Computed values

At the HSE06@PBE level, CaBi2SnO6 (R-3) shows a computed energy band gap of 3.99 eV.

According to WC, AgCu2 (P-3m1) has a computed energy band gap of 0.00 eV.

According to TPSS, TaNb3N4 (P3m1) has a computed energy band gap of 0.00 eV.

At the HSE06@PBE level, Cd4SeTe3 (P3m1) (+2% biaxial strain in the (0001) plane) shows a computed energy band gap of 1.04 eV.